Simulation summary

compound & space group & system & functional & remark & formation energy E$_{f}$ [eV] \\
\hline
tungsten digermanide & I4/mmm, No. 139 & neutral $\mathrm{V_{Ge}}$ center, supercell of 48 atoms, under tungsten-rich conditions & PBEsol & - & 1.18 \\
pyrochlore Y$_{2}$Mn$_{2}$O$_{7}$ & - & neutral $\mathrm{V_{Y}}$ center, vs. pure elements, 44 atoms/cell & r2SCAN+rVV10 & - & 13.73 \\
Ge2Sb2Te5 & Cm & neutral Sb vacancy (site 1 of 2), 36-atom cell, from the pure elements & r2SCAN+rVV10 & doubtful: it includes the strain energy of another functional's geometry & 1.27 \\
SnPt$_{2}$S$_{3}$Se$_{3}$ & P3m1, No. 156 & neutral $\mathrm{Sn_{i}}$ center, vs. pure elements, 36 atoms/cell & rev-vdW-DF2 & - & 0.91 \\
tetragonal perovskite PTO & - & neutral $\mathrm{V_{Pb}}$ center, biaxially strained by +0.5% in the (001) plane, supercell of 30 atoms, pure-element chemical potentials & SevenNet-l3i5 (machine-learned potential) & - & 3.81 \\
SnSi$_{2}$GeO$_{8}$ & P1, No. 1 & neutral $\mathrm{V_{O}}$ center (site 2 of 8), vs. pure elements, 24 atoms/cell & PBEsol & - & 3.51 \\
WMoS$_{4}$ & P-6m2, No. 187 & neutral $\mathrm{V_{S}}$ center (next to 3 W), vs. pure elements, 24 atoms/cell & PBE+D3(BJ) & - & 3.48 \\
Al$_{2}$PSb & P-4m2, No. 115 & neutral $\mathrm{V_{Al}}$ center, vs. pure elements, 32 atoms/cell & LDA & doubtful: it includes the strain energy of another functional's geometry & 2.93 \\
Ga$_{4}$C & R-3m, No. 166 & neutral $\mathrm{V_{C}}$ center (4-fold site), supercell of 30 atoms, under gallium-rich conditions & PBEsol & doubtful: it includes the strain energy of another functional's geometry & 2.12 \\
Ba$_{3}$GeO$_{5}$ & I4/mcm, No. 140 & neutral $\mathrm{V_{Ba}}$ center (8-fold site), vs. pure elements, 36 atoms/cell & r2SCAN & doubtful: it includes the strain energy of another functional's geometry & 7.30 \\
NaCl-type scandium phosphide & - & neutral $\mathrm{V_{Sc}}$ center, supercell of 32 atoms, under scandium-rich conditions & PBE & - & 6.13 \\
GeSi$_{5}$N$_{8}$ & Pm, No. 6 & neutral $\mathrm{Si_{i}}$ center, vs. pure elements, 28 atoms/cell & optB88-vdW & doubtful: it includes the strain energy of another functional's geometry & 2.66 \\